First-principles data

Task: estimate the r²SCAN result for Tl2AgPdF6 (thallium silver palladium fluoride) (space group I4/m).
Answer: net magnetization 0.10 μ_B/atom

Q: What does r²SCAN give for LaNiAgGe2 (space group I-4m2)?
A: The ε1 at 633 nm is 4.6 and the imaginary dielectric function ε2(633 nm) is 14.

Task: estimate the r²SCAN result for Ti11Co4Pd9 (space group Cmmm).
Answer: atomic volume 14.6 Å³/atom

Q: What does r²SCAN give for the Nb-Mn-Fe compound Nb2Mn3Fe (space group C2) (remark: metallic, and in good metals electrons carry most of the heat)?
A: The B/G is 1.41, the longitudinal acoustic velocity is 5.58 km s⁻¹, the transverse speed of sound is 3.37 km s⁻¹, the average speed of sound is 3.72 km s⁻¹, the Debye temperature is 457 K and the lower limit of lattice thermal conductivity is 1.2 W/(m K).

Task: estimate the r²SCAN result for the Cu-Sn compound Cu5Sn4 (space group P21/c).
Answer: Cu 3d partial density of states at the Fermi level per eV per Cu atom 0.098, Sn 5s partial density of states at the Fermi level per eV per Sn atom 0.11 and Sn 5p partial density of states at the Fermi level per eV per Sn atom 0.39

Task: estimate the r2SCAN+rVV10 result for RbLiMnTe2 (space group I-4m2).
Answer: electron effective mass 1.90 m_0

Q: What does r2SCAN with spin–orbit coupling give for C13H10BrNO (space group P-1)?
A: The spin splitting ΔEVB is 0.00 meV, the k-linear spin-splitting coefficient of the valence band is 0.00 eV Å, the spin splitting ΔCB is 0.00 meV and the spin-splitting coefficient α for conduction electrons is 0.00 eV Å.

Q: What does r²SCAN give for MgCo4Si6 (magnesium cobalt silicide) (space group I-42m)?
A: The density of states at the Fermi level is 0.18 per eV per atom.